Computed values

- tetragonal ZrGeO4 [I-4m2], ε_biax = +3% in the (110) plane: rigid-ion Morse (force field) (remark: doubtful: it relaxed to a cell whose proportions differ from the given one's by over 8%) strain energy 18.97 meV per atom, half-trace of the in-plane stress tensor (compression negative) 8.102 GPa
- trigonal Zn4S3O [P3m1], ε_biax = +1% in the (0001) plane: DFT-PBEsol strain energy 1.176 meV per atom, half-trace of the in-plane stress tensor (compression negative) 1.485 GPa
- NbSnS4, sheet, +1.5% uniaxial strain in its plane, at right angles to a shortest lattice vector, other dimensions held: PET-OMat-S (machine-learned potential) strain energy 1.823 meV per atom, uniaxial stress (tension positive) 0.984 N/m
- CdSnO3 [C2/m], +2% biaxial strain in the (001) plane: MACE-MPA-0 (machine-learned potential) strain energy 5.817 meV per atom, half-trace of the in-plane stress tensor (compression negative) 3.329 GPa